Simulation summary

compound & space group & case & theory & remark & result \\
\hline
unpassivated RuO$_{2}$(110) surface & - & reaction HfCl4 → HfCl3* + Cl* (dissociative adsorption), 1.18 nm² cell & transition-state theory on RPBE//r2SCAN+rVV10 & r2SCAN+rVV10 missed its lab check on barriers; a higher saddle may lie on the way; its electronic state is in doubt; r2SCAN+rVV10's magnetism here may be an artefact & base-10 logarithm of the rate constant (s⁻¹) at 100 °C, with the adsorbed state as the initial state 11.0; base-10 logarithm of the rate constant (s⁻¹) at 200 °C, with the adsorbed state as the initial state 11.5; base-10 logarithm of the rate constant (s⁻¹) at 300 °C, with the adsorbed state as the initial state 11.8; base-10 logarithm of the rate constant (s⁻¹) at 400 °C, with the adsorbed state as the initial state 12.0 \\
Ru(0001) with 1.0 F/nm² on the terrace & - & etch step *RuOF + *F → RuOF2(g) (the Ru is an adatom, and takes F from the terrace), 1.01 nm² cell & rev-vdW-DF2//r2SCAN+rVV10 & not checked against measurements; its electronic state is in doubt; the open-shell product is less sure & overall reaction energy to the desorbed products 4.52 eV; E$_{des}$(product) 4.37 eV \\
H-terminated Si(100)-(2×1), one H per dimer atom & - & etch step (*Si)2(*SiH)SiH + Cl2(g) → (*Si)2SiHCl + *SiHCl (Cl2 breaking the Si-Si dimer bond), 1.18 nm² cell & transition-state theory on HSE06-D3(BJ)//r2SCAN+rVV10 & r2SCAN+rVV10 missed its lab check on barriers; a lower path may exist & log10 of the reaction rate per free site (s⁻¹) from the gas at 1 Torr and 25 °C -2.4; log10 of the reaction rate per free site (s⁻¹) from the gas at 1 Torr and 250 °C -0.1; log10 of the reaction rate per free site (s⁻¹) from the gas at 1 Torr and 600 °C 1.2; base-10 logarithm of the forward rate constant in s⁻¹ at 25 °C, with the adsorbed state as the initial state 3.7; base-10 logarithm of the forward rate constant in s⁻¹ at 250 °C, with the adsorbed state as the initial state 7.3 \\
GaN(0001) (0.75 ML OH and 0.25 ML H$_{2}$O filling the Ga top sites) + 1.0 HCl adsorbed per nm² & - & removal of one surface atom as NH3(g), 1.05 nm² cell & HSE06//r2SCAN+rVV10 & not checked against measurements; an upper bound; the polar slab has an unscreened field; the starting surface has a lower form & energy of removal at the most favourable site found, using surface ligands where any are needed 1.24 eV \\
gaseous CrO2Cl2 & - & name: dichlorodioxochromium & ωB97M-V without VV10//ωB97X-D3(BJ) & not checked against measurements & mean static electronic polarisability 10.2 Å³ \\
WZ Al$_{0.67}$Sc$_{0.33}$N(0001) between (0001)-oriented rhenium plates with no voltage across them & - & 8 cation planes thick, ordered alloy with zigzag chains of the rarer cation, hcp Re strained to fit the film, abrupt single-domain model, at the interface that the polarization points away from & r2SCAN+rVV10 & not checked against measurements & interplanar distance from the film's interfacial cation layer to the nearest electrode plane 2.50 Å; out-of-plane buckling of the electrode's atomic layer adjacent to the film 0.23 Å; net Bader charge on the half of the electrode adjacent to the interface 2.69 e/nm²; mean Bader charge on the outermost nitrogen atoms of the film -1.96 e; maximum height of the film's N atoms above its outermost cation plane 0.85 Å \\
gaseous InHCl2⁻ & - & doublet, anion of: dichlorohydridoindium & ωB97X-D3(BJ) & - & In–H interatomic distance 1.777 Å; distance between the central In atom and a coordinating Cl atom 2.460 Å; Cl-In-Cl bond angle 105 °; chlorine–indium–hydrogen angle 107 ° \\
TiN(100) (clean surface) & - & reaction [C6H4N3]* + Ru(EtCp)2 → EtCp* + [C6H4N3]Ru(EtCp)* (Ru(EtCp)2 = bis(ethylcyclopentadienyl)ruthenium) at a full inhibitor layer of benzotriazole (bound by benzotriazole → C6H4N3* + ½ H2; 5.0 per nm²), less one molecule per cell,, 1.78 nm² cell & rev-vdW-DF2//r2SCAN+rVV10 & not checked against measurements; from a constrained structure, not a true saddle & energy of the transition state with respect to the separated reactants 9.00 eV; energy barrier with respect to the adsorbed state 9.57 eV \\
[VOCl$_{2}$(OH)(H$_{2}$O)$_{2}$] in aqueous solution & - & distorted octahedral, singlet & ωB97M-V/SMD//B3LYP-D4 with no outer waters & - & V–Cl Wiberg BO 0.65; V–O(oxo) WBI 2.16; V-OH bond order (Wiberg) 1.11; lowest Wiberg index between vanadium and an aqua ligand 0.14; max. WBI(V–OH2) 0.27 \\
Ta replacing Mo at the (112)[1$\bar{1}$0] STGB in C11b MoSi$_{2}$ & - & one solute atom per 0.82 nm² & PBEsol & not checked against measurements & change in ideal work of separation per segregant atom, Rice-Wang thermodynamic model, segregant at its most favourable site on either fracture surface (negative if embrittling) 0.49 eV \\
GeSi3 & P-4m2 & I on Ge's site, an ordered alloy & DD-RSH-CAM & a charge may not be stable; this method missed its lab check & transition level ε(2+/+) measured from the VBM 0.21 eV; transition level ε(2+/+) measured down from the CBM 0.68 eV \\
reaction TiOF(g) + e⁻ → TiF(g) + O⁻(g) & - & - & PBE0-D3(BJ)//ωB97X-D3(BJ) & not checked against measurements & thermochemical threshold E$_{th}$(0 K) 5.19 eV \\
W & Im$\bar{3}$m & Mn solute–vacancy exchange jump into a neighboring W site, 2.74 Å jump with fractional vector 0.5, 0.5, 0.5 & PBEsol + a wind-force scattering model & the same calculation in r2SCAN missed its lab check; its sign is often wrong in transition metals & electron-wind parameter K = ρZ_wind for I ∥ jump vector, counted negative when the wind drives the atom along the electron flow -116 μΩ-cm \\
aqueous half-reaction [Ce(C2H5NO2)(OH)(H2O)5]³⁺ + H2O + e⁻ ⇌ [Ce(C2H4NO2)(H2O)7]²⁺ & - & ligand, in any protonation state: glycinate & ωB97M-V/SMD//B3LYP-D4 with 12 explicit outer waters & the method's mean absolute error on like measurements is 0.19 V & standard reduction potential E° versus the standard hydrogen electrode 1.72 V \\
HF adsorbed on the (110) facet of Al$_{3}$Ta with Al as the terminating layer & - & - & r2SCAN+rVV10//rev-vdW-DF2 & the same calculation in rev-vdW-DF2 missed its lab check on binding energies & ΔG of adsorption at 200 °C and a pressure of 10 Pa, harmonic adsorbate model 0.60 eV; ΔG of adsorption at 300 °C and a pressure of 10 Pa, harmonic adsorbate model 0.79 eV; ΔG of adsorption at 400 °C and a pressure of 10 Pa, harmonic adsorbate model 0.97 eV \\
gaseous MgCl(NHMe) & - & name: chloro(methylamido)magnesium & ωB97M-V//ωB97X-D3(BJ) & not checked against measurements & vertical ionization potential 8.38 eV; adiabatic ionization potential 8.08 eV; vertical EA 0.05 eV; adiabatic EA 0.56 eV; VDE of the anion 1.22 eV \\
Ga dangling bond (backed by three As) with added H near the interface of HfO2 on GaAs(110) & - & 0.9 Å into the GaAs from interface 1, the upper (110) face of GaAs against HfO2 & r2SCAN & one site in one model; shallow levels aren't counted; a lower structure may be missing & defect charge q stable over the whole GaAs bandgap 0.00 e \\
solid Sn(tBu)Cl3 & - & molecular crystal, space group P21/m, 2 formula units per primitive cell & r2SCAN+rVV10//rev-vdW-DF2 & the same calculation in rev-vdW-DF2 missed its lab check on differences between like compounds & sublimation energy at 0 K without ZPE 87.9 kJ/mol; enthalpy change on sublimation at 298 K 83.4 kJ/mol \\
amorphous InGaZnO$_{4}$ (a-InGaZnO$_{4}$) & - & In atom (bonded to 5 O; 3.09 Å from the defect) at an O vacancy (charge 0; the missing O was bonded to 2 In and 1 Ga; nearest metals In at 1.9 Å, In at 1.9 Å, Ga at 3.0 Å, In at 3.1 Å and Ga at 3.5 Å) & r2SCAN & such values missed their lab check, which had only other elements; a learned potential made the glass & ¹¹⁵In NQCC (C_Q) 278 MHz; electric field gradient asymmetry parameter 0.78 \\
missing O atom near the interface of amorphous La$_{2}$O$_{3}$ with amorphous SiO$_{2}$ & - & 2.4 Å into the amorphous La2O3 from interface 1, total charge +1, reaction: H in the O vacancy → the vacancy + H on a nearby anion & r2SCAN & one path at one site in one model; may include a change elsewhere in the stack; a lower spin state wasn't relaxed; only H's modes are counted; not checked against measurements & forward-barrier shift from zero-point motion with hydrogen 0.008 eV; ZPE(TS) − ZPE(initial state), D isotope 0.006 eV; change in reverse barrier height due to zero-point energy, H case -0.190 eV; zero-point shift of the backward barrier, ²H -0.135 eV; change in reaction energy due to zero-point energy, for hydrogen 0.199 eV; ZPE(final state) − ZPE(initial state), D isotope 0.141 eV \\
amorphous indium gallium oxide with an atomic In:Ga ratio of 1:1 & - & O atom (bonded to 1 In and 2 Ga at 1.85 to 2.11 Å), defect-free, quenched sample 2 & r2SCAN with semicore states & such values missed their lab check; a learned potential made the glass & ¹⁷O quadrupole coupling C_Q (eQV_zz/h) 4.87 MHz \\
ZrAu$_{3}$ & Pmmn & r2SCAN structure, axes a < c < b & HSE06 & - & Fermi velocity averaged over the Fermi surface 6.40 ×10⁵ m/s \\
Si$_{0.5}$Ge$_{0.5}$(100)(2×1) surface with one hydrogen atom bonded to each end of every dimer & - & C atom (in CH3In; bonded to 3 H and In) of reacted InMe3 (split into CH3In (on Ge) and 2 × CH3 (on Si)), coverage 0.82 per nm² & HSE06 ΔSCF on r2SCAN+rVV10 geometries & not checked against measurements; one random arrangement of the alloy; other products may be lower & C 1s BE shift relative to C coordinated to 3 H and one In in trimethylindium (TMI) vapor -1.07 eV \\
B_Ti defect at a depth of 0.6 Å in Si/Ti-terminated C54-TiSi$_{2}$(131) & - & axes a < b < c, B relaxes off the site & rev-vdW-DF2 & metastable, as a structure with a displaced host atom lies over 1 eV lower & perpendicular height of boron measured from the outermost atoms of the clean surface -1.55 Å; B off-centering distance 1.06 Å; B–Si NN distance 2.05 Å; B–Ti NN distance 2.37 Å; atoms-in-molecules (AIM) charge of boron -1.20 e; maximum host-atom displacement Δr$_{max}$ 0.61 Å \\
gaseous SnOF2⁺ & - & doublet, cation of: difluorooxotin & ωB97X-D3(BJ) & - & ZPE 0.161 eV \\
reaction Mo(C6H6)(CO)3* → Mo(cyclo[CCHCHCHCHCH])(CO)3* + H* on Mo(110) precovered with 11.4 O per nm² & - & 1.75 nm² cell & harmonic transition-state theory on RPBE//rev-vdW-DF2 & the layer rearranges into a higher form than its reference, and a lower one may exist; the layer has a lower arrangement that the search missed; the reactant is unbound in this method, so this means little & log₁₀ of the forward rate constant k$_{f}$ (s⁻¹) at 200 °C -5.6; log₁₀ of the forward rate constant k$_{f}$ (s⁻¹) at 300 °C -2.3; log₁₀ of the forward rate constant k$_{f}$ (s⁻¹) at 400 °C 0.0 \\
the second intermediate in the aqueous cleavage of the Si-O bond of Si(OSiH3)(OH)2-OSiH3 (a cluster model of SiO2) by HF & - & 1 further explicit water, etchant at 1 mol/L, associative path; at this point: adduct & ωB97M-V/SMD//B3LYP-D4 & - & Si-O Wiberg bond order (bond to the leaving group) 0.34; IAO net charge q(Si) of the central atom 1.93 e; IAO charge q(O) of the leaving atom -0.84 e; Wiberg bond order of the new Si–F bond 0.53 \\
gaseous SnMe(OMe)3⁺ & - & doublet, cation of: trimethoxo(methyl)tin & ωB97X-D3(BJ) & - & minimum Hirshfeld spin population on a single methoxide ligand 0.01; highest single-ligand methoxide spin population (Hirshfeld analysis) 0.97 \\
amorphous In-Ga-Zn-O (In:Ga:Zn = 3:1:2) & - & O atom (neighbours In at 2.08 Å (which has 6 O), In at 2.14 Å (5 O), In at 2.15 Å (5 O), In at 2.63 Å (5 O); 2.65 Å from the defect) at an O vacancy (charge 0; the missing O was bonded to 3 In; nearest metals In at 1.8 Å, In at 1.8 Å, In at 2.1 Å, Ga at 3.6 Å and Zn at 3.7 Å) & LAK with a full core hole on r2SCAN geometries & such values missed their lab check; a learned potential made the glass & O K-edge absorption onset shift relative to the same atom without the defect -0.37 eV; change in oxygen K-edge X-ray absorption centroid energy from that of the same atom without the defect -0.07 eV \\
IrH(PF$_{3}$)$_{4}$* dissociation into IrH(PF$_{3}$)$_{3}$* and PF$_{3}$* on the Al/Ir-terminated IrAl(110) surface & - & - & harmonic transition-state theory on optB88-vdW//rev-vdW-DF2 & the same calculation in rev-vdW-DF2 missed its lab check on barriers; a lower path, on which other bonds change too, may exist & log₁₀ of the forward rate constant k$_{f}$ (s⁻¹) at 200 °C 3.0; log₁₀ of the forward rate constant k$_{f}$ (s⁻¹) at 300 °C 4.5; log₁₀ of the forward rate constant k$_{f}$ (s⁻¹) at 400 °C 5.6; log10 of the site-normalized backward rate constant in s⁻¹ at unit coverages, 300 °C -21.6; log10 of the reactive sticking coefficient at 300 °C -6.9 \\
wz-AlN:In,Y with 12.5% In and 12.5% Y as percentages of all cation sites & - & stress-free, one quasi-random Al36In6Y6N48 cell & r2SCAN+rVV10 & - & mean q$_{B}$(Al) 2.49 e; mean q$_{B}$(Y) 1.97 e; mean q$_{B}$(In) 1.54 e; mean q$_{B}$(N) -2.31 e \\
gas-phase dissociative electron attachment e⁻ + Se(NEtMe)(OH) → Se(OH)⁻ + NEtMe & - & - & CCSD(T)//ωB97X-D3(BJ) & not checked against measurements & thermochemical threshold E$_{th}$(0 K) 0.54 eV \\